First-principles data

| crystal | method | remark | result |
|---|---|---|---|
| crystal of ZnTe with lithium doping of 10^19.5 per cm³, thermally annealed at 450 °C following 1000 °C growth at anion share 0.8 under hydrogen at 10^0 bar | HSE (33% exact exchange) defect and phase energies in mass action | - | log₁₀ of the solute saturation concentration in cm⁻³ 20.46; dopant supersaturation -0.185 eV |
| CuInSe2, doped with 10^18 cm⁻³ Li, grown at 600 °C with anion share 1 and copper share 0.76 | VASP (PBEsol) | a lower limit | log₁₀ of the solute saturation concentration in cm⁻³ 21.50 |
| Be- and N-doped GaP (N_Be = 10^15.4 cm⁻³, N_N = 10^18 cm⁻³, T_growth = 600 °C, anion share = 0.7) | VASP (PBEsol) | an upper limit | log₁₀ of the solute saturation concentration in cm⁻³ 10.00 |
| Mg- and O-doped GaAs (N_Mg = 10^16.5 cm⁻³, N_O = 10^15 cm⁻³, T_growth = 800 °C, anion share = 0.05) | Our DFT code (r²SCAN) | an upper limit | log₁₀ of the solute saturation concentration in cm⁻³ 10.00 |
| GaAs, doped with 10^20.56 cm⁻³ Zn, grown at 1000 °C with anion share 0.7 | VASP (PBEsol) | - | log₁₀ of the solute saturation concentration in cm⁻³ 20.94; dopant supersaturation -0.283 eV |
| ZnSe, doped with 10^16 cm⁻³ Li, grown at 780 °C with anion share 1 and 10^−1 bar of hydrogen, annealed at 500 °C | HSE (33% exact exchange) defect and phase energies in mass action | - | log₁₀ of the solute saturation concentration in cm⁻³ 19.83; dopant supersaturation -1.06 eV |
| CuGaO2 with 25% CuScO2, doped with 10^20.1 cm⁻³ Mg, grown at 1000 °C with anion share 0.55 and copper share 1 and 10^−2 bar of hydrogen, annealed at 775 °C | Our DFT code (r²SCAN) | hydrogen from H2 or its compound with the anion, whichever gives it the lower chemical potential; a lower limit | log₁₀ of the solute saturation concentration in cm⁻³ 21.50 |
| GaAs–25% GaP solid solution with 10^20.7 cm⁻³ Zn doping, grown at 1000 °C (anion share 0.6) | VASP (PBEsol) | - | log₁₀ of the solute saturation concentration in cm⁻³ 21.16 |
| crystal of GaP with zinc doping of 10^17.2 per cm³, thermally annealed at 500 °C following 500 °C growth at anion share 0 under hydrogen at 10^−2 bar | HSE (33% exact exchange) defect and phase energies in mass action | - | log₁₀ of the solute saturation concentration in cm⁻³ 16.46; dopant supersaturation 0.204 eV |
| GaSb, doped with 10^20.4 cm⁻³ Zn and 10^15 cm⁻³ O, grown at 475 °C with anion share 0.9 | VASP (PBEsol with hybrid band edges) | an upper limit | log₁₀ of the solute saturation concentration in cm⁻³ 10.00 |
| GaAs with 40% AlAs, doped with 10^19.75 cm⁻³ Be and 10^19.45 cm⁻³ Te, grown at 900 °C with anion share 0.7 | HSE (33% exact exchange) defect energies in mass action | - | log₁₀ of the solute saturation concentration in cm⁻³ 19.85; dopant supersaturation -0.0748 eV |
| Cu2O:Li ([Li] = 10^16 cm⁻³, growth temperature 1100 °C, anion share 1) | HSE06 defect energies in mass-action equilibrium | a lower limit | log₁₀ of the solute saturation concentration in cm⁻³ 21.50 |
| CuBr–30% CuI solid solution with 10^16 cm⁻³ Li doping, grown at 350 °C (anion share 0.7) | VASP (PBEsol with hybrid band edges) | a lower limit | log₁₀ of the solute saturation concentration in cm⁻³ 21.50 |
| ZnTe, doped with 10^18.3 cm⁻³ As, grown at 1000 °C with anion share 0.45 and 10^−1 bar of hydrogen, annealed at 500 °C | HSE (33% exact exchange) defect and phase energies in mass action | - | log₁₀ of the solute saturation concentration in cm⁻³ 19.47; dopant supersaturation -0.608 eV |
| BP–BAs alloy (40% BAs) doped with Mg to 10^17.65 cm⁻³, grown at 900 °C, anion share 0 and a hydrogen partial pressure of 10^−3 bar, with a post-growth anneal at 575 °C | VASP (PBEsol with hybrid band edges) | an upper limit | log₁₀ of the solute saturation concentration in cm⁻³ 10.00 |
| GaAs–10% GaP solid solution with 10^19.9 cm⁻³ Be doping, grown at 600 °C (anion share 0.4) | Our DFT code (r²SCAN) | - | log₁₀ of the solute saturation concentration in cm⁻³ 20.29 |
| CuBr:Li ([Li] = 10^16 cm⁻³, growth temperature 100 °C, anion share 0.69) | VASP (PBEsol with hybrid band edges) | a lower limit | log₁₀ of the solute saturation concentration in cm⁻³ 21.50 |
| CuAlS2 with 10% CuGaS2, doped with 10^20.4 cm⁻³ Zn, grown at 950 °C with anion share 1 and copper share 1 | VASP (PBEsol with hybrid band edges) | - | log₁₀ of the solute saturation concentration in cm⁻³ 21.09; dopant supersaturation -0.176 eV |
| ZnSe–11% ZnTe solid solution with 10^17.3 cm⁻³ As doping, grown at 800 °C (anion share 0.5) | HSE (33% exact exchange) defect and phase energies in mass action | - | log₁₀ of the solute saturation concentration in cm⁻³ 16.66; dopant supersaturation 0.213 eV |
| InAs–GaAs alloy (47% GaAs) doped with Zn to 10^18.7 cm⁻³, grown at 900 °C, anion share 0.6 and a hydrogen partial pressure of 10^−1 bar, with a post-growth anneal at 400 °C | HSE (33% exact exchange) defect and phase energies with PBEsol corrections in mass action | - | log₁₀ of the solute saturation concentration in cm⁻³ 20.14; dopant supersaturation -0.625 eV |
| CuGaSe2, doped with 10^19 cm⁻³ Li, grown at 800 °C with anion share 1 and copper share 1 | VASP (PBEsol) | a lower limit | log₁₀ of the solute saturation concentration in cm⁻³ 21.50 |
| GaSe, doped with 10^16.1 cm⁻³ Cd, grown at 500 °C with anion share 1 | HSE06 defect and phase energies in mass-action equilibrium | - | log₁₀ of the solute saturation concentration in cm⁻³ 15.14; dopant supersaturation 0.290 eV |
| GaP–GaAs alloy (30% GaAs) doped with Mg to 10^18 cm⁻³, grown at 1000 °C, anion share 0.9 and a hydrogen partial pressure of 10^−1 bar, with a post-growth anneal at 550 °C | HSE (33% exact exchange) defect and phase energies in mass action | - | log₁₀ of the solute saturation concentration in cm⁻³ 18.36; dopant supersaturation -0.176 eV |
| GaAs–17% AlAs solid solution with 10^19.75 cm⁻³ Be doping, grown at 900 °C (anion share 0.7) | VASP (PBEsol with hybrid band edges) | - | log₁₀ of the solute saturation concentration in cm⁻³ 20.41; dopant supersaturation -0.210 eV |